Calculated properties

compound  symmetry  case  theory  remark  result
YBiO4  I41/amd  -2.4% biaxial strain in the (001) plane, other dimensions held  DFT (LDA)  -  computed band gap 0.96 eV
rhombohedral Al₆BSb₇  R3m  -  DFT-HSE06  doubtful  computed smallest direct gap 0.208 eV
rhombohedral Sr₈Ir₄Fe₃Co  R3m  -  PBEsol+DMFT  -  largest persistent d-electron local moment in the paramagnet 2.162 μ_B; largest instantaneous d-shell magnetic moment 2.470 μ_B
hexagonal CoGa₂Al₆  P6̄2m  -  DFT-HSE06  -  V/N 15.8 Å3/atom
tetragonal MgZrCoRh  P4̄2m  -  MS-PBEl  -  mean density of states in a window of roughly ±0.4 eV centred on E_F 0.397 states/eV per atom
Cr2FeGaN  P4/mmm  +2.4% biaxial strain in the (001) plane, other dimensions held  PBEsol+DMFT  -  largest persistent d-electron local moment in the paramagnet 1.185 μ_B; largest instantaneous d-shell magnetic moment 2.295 μ_B; quasiparticle mass renormalization 2.931
orthorhombic Pd₂Pt₂Cu  Cmcm  -  DFT-PBEsol  -  lowest optical phonon frequency at Γ (imaginary shown as negative) 73.80 cm⁻¹
cubic HfFe₅  F4̄3m  (001) plane strained biaxially by +1%  DFT-HSE06  -  computed band gap 0.00 eV
monoclinic BaPd₂S₄  P2₁/m  (001) plane strained biaxially by +1.6%  DFT-r2SCAN  -  effective mass of electrons 1.02 m₀
TaN  P63mc  -  DFT (LDA)  doubtful  ⟨v_F⟩ 2.857 10⁵ m/s
tetragonal Tl₂MnSiS₄  I4̄2m  -  HISS  -  effective mass of electrons 0.29 m₀
Pt2Ni3TiAl6  Amm2  +2.25% uniaxial strain along [100], other dimensions held  SevenNet-0 (machine-learned potential)  doubtful: it relaxed to a cell whose proportions differ from the given one's by over 8%  E_strained − E_unstrained 3.984 meV per atom; longitudinal stress in uniaxial tension (+) or compression (−) 3.913 GPa